* MoMnFe4 (F-43m, no. 216): DFT (r2SCAN) free-carrier plasma energy without interband screening 3.56 eV, energy of the lowest plasmon mode 9.73 eV, solar absorptance at zero transmittance 39 %, visible light transmittance of a 10 nm film 14 %, average interband ε₂ between 800 and 2500 nm 41
* AuZn4Ga (Imma, no. 74): DFT (r2SCAN) free-carrier plasma energy without interband screening 7.29 eV, minimum principal-axis bare plasma energy ħω_p,min 5.55 eV, energy of the lowest plasmon mode 12.09 eV, localised surface plasmon Q factor (−ε1/ε2) for 633 nm light 0.49, solar absorptance at zero transmittance 21 %, visible light transmittance of a 10 nm film 12 %
* ordered Ba0.5Ca0.5Ga (Cmcm, no. 63): DFT (r2SCAN) free-carrier plasma energy without interband screening 1.55 eV, minimum principal-axis bare plasma energy ħω_p,min 1.05 eV, energy of the lowest plasmon mode 9.87 eV, solar absorptance at zero transmittance 51 %, visible light transmittance of a 10 nm film 26 %, hyperbolic window width 0.00 eV
* Y4Ni2SnGe4 (C2/m, no. 12): DFT (r2SCAN) free-carrier plasma energy without interband screening 2.34 eV, minimum principal-axis bare plasma energy ħω_p,min 1.99 eV, energy of the lowest plasmon mode 15.27 eV, solar absorptance at zero transmittance 47 %, visible light transmittance of a 10 nm film 25 %, hyperbolic window width 0.00 eV